First-principles data

regular Ge-Ge bond with 2 added H atoms near the GeO2/Ge(001) interface, model 2, 0.0 Å into the Ge from interface 1; HSE06 (remark: one site in one model; shallow levels aren't counted; the defect moves or rebonds away from this site); most stable charge state over the full Ge bandgap 0.00 e